triclinic Sc10O6Se9 (P-1)
functional: HSE
computed energy gap: 1.1 eV

triclinic ordered Zr0.75Ti0.25O2 (P1)
functional: r²SCAN
pressure dependence of the mean index of refraction d⟨n⟩/dP: 0.87 10⁻³ per GPa
highest photoelastic stress coefficient: 7.80 per TPa
maximum acousto-optical figure of merit n⁶p²/(ρv³) for longitudinal sound waves: 1.21 10⁻¹⁵ s³/kg
max. Brillouin FOM (n⁷p²/ρv): 140.4 10⁻⁹ m² s/kg

rhombohedral Mo2CH (R-3m)
functional: r²SCAN
net magnetization: 0.0 Bohr magnetons per atom

FeRhO2(OH)2 (R3m)
functional: r²SCAN+rVV10
atomic volume: 9 Å³ per atom

L12 PtAu3
functional: r²SCAN
shear modulus: 21 GPa
E: 61 GPa

trigonal ordered KCdWTe2Br1.5Cl1.5 (P3)
functional: r²SCAN+rVV10
computed energy gap: 1.1 eV

LaSi2 (P6/mmm)
functional: GGA-PBEsol
net magnetization: 0.0 Bohr magnetons per atom

monoclinic Li2MgTa2Nb2O8 (P2/m), temperature: 300, grain: 20
functional: Boltzmann equation in r²SCAN
average κ_L at 300 K (BTE, r2SCAN): 16.71 W/(m·K)
lattice thermal conductivity along the least conductive direction at 300 K (BTE, r2SCAN): 5.22 W/(m·K)
ratio of κ_L in the most conductive direction to that in the least conductive at 300 K (Boltzmann transport, r²SCAN): 5.15
mean relative spectral width of the phonon modes at 300 K from Boltzmann transport theory at the r²SCAN level: 1.33 %
off-diagonal share of the lattice thermal conductivity at 300 K from r2SCAN Boltzmann transport: 1.66 %
average lattice thermal conductivity at 300 K for a grain size of 20 nm (r2SCAN): 6.5 W/(m·K)

ZnBeS2 (P-4m2)
functional: HSE
computed energy gap: 3.9 eV

PdPt2Al6 (P-3m1), wavelength: 532, thickness: 10
functional: GGA-PBEsol
smallest principal plasma frequency ħω_p: 7.11 eV
median-to-maximum ratio of the plasma frequencies along the three principal axes: 1
photon-energy span of the optically clear window above the lowest-lying plasmon mode: 0.00 eV
reflectivity R(λ = 532 nm): 80 %
−ε′/ε″ (532 nm): 2.77
lightness in CIE L*a*b* colour space: 92

Nb4Ga2C (Fd-3m)
functional: r²SCAN
shear modulus: 111 GPa
E: 281 GPa

tetragonal BaGeAs2 (I-42d)
functional: HSE06+D3
net magnetization: 0.0 Bohr magnetons per atom